Simulation summary

Compound & Symmetry & Case & Functional & Remark & Highest-frequency Γ mode without LO–TO splitting [1/cm] \\
\hline
CaPtAgGe2 & F222 & on the lattice of SrPtAgGe2 & hybrid DFT (HSE06) & without LO-TO splitting & 217 \\
ScGe2TaO6 & Amm2 & - & DFT (PBEsol) & without LO-TO splitting & 749 \\
matlockite-type BaFCl & - & applied [001]–[110] shear of +3.6% & hybrid DFT (HSE06) & without LO-TO splitting & 279 \\
lutetium orthoniobate & F-43m & - & DFT (PBEsol) & without LO-TO splitting & 960 \\
BaAg3Ge & I4mm & at the lattice parameters of BaAg3Pb & hybrid DFT (HSE06) & without LO-TO splitting & 139 \\
Sr2PtH4 & I4/mmm & under biaxial strain of -2% in the (001) plane & vdW-DF3-opt1 & without LO-TO splitting & 1983 \\
Ba6Te2S3Se & C2 & - & DFT (PBEsol) & without LO-TO splitting & 199 \\
dimolybdenum nitride & R-3m & under an applied pressure of 4 GPa & DFT (PBEsol) & without LO-TO splitting & 647 \\
Pt4AgTiCu4 & Pmmm & under biaxial strain of -4.5% in the (100) plane, other dimensions fixed & EAM (force field) & doubtful: it relaxed to a cell whose proportions differ from the given one's by over 8%; without LO-TO splitting & 301 \\
L12 zirconium trialuminide & - & under an applied pressure of 12 GPa & DFT-LDA & without LO-TO splitting & 385 \\
hexagonal InGaO3 & P6_3/mmc & under an applied pressure of 3 GPa & hybrid DFT (HSE06) & without LO-TO splitting & 696 \\
BaGeF & R-3m & - & DFT (PBEsol) & without LO-TO splitting & 237 \\